formula  space group  system  theory  remark  formation energy [eV per atom]
Pt2BiSbAs2  P2_1  -  PET-OMat-S (machine-learned potential)  -  -0.4
Nb5TaC3N3  P3m1  -  PET-OMat-S (machine-learned potential)  -  -0.7
RuPt2CoGe2  P-6m2  -  HSE06 hybrid DFT  doubtful: it includes the strain energy of another functional's geometry  -0.1
PbGeSeO6  P312  -  HSE06 hybrid DFT  -  -1.1
NbAu6Ni  P4/mmm  -  r2SCAN meta-GGA  -  0.1
Si2GeC3  Cm  Cm ordered phase, 50% dissimilar pairs  r2SCAN meta-GGA  -  -0.1
Hf2Ir2Co2InSn  P-4m2  -  r2SCAN meta-GGA  -  -0.6
Pd3Ge4  C2/m  -  r2SCAN meta-GGA  -  -0.3
Ni2BrCl3  P-1  P-1 ordered phase, 50% dissimilar pairs  r2SCAN meta-GGA  doubtful: it includes the strain energy of another functional's geometry  -0.6
AgTlRuF6  F-43m  -  SOGGA11  doubtful: it includes the strain energy of another functional's geometry  -1.4
CuGe4  P3_121  -  GGA-PBEsol  -  0.2
Sc3Ga3WO12  R3  -  HSE06 hybrid DFT  -  -2.7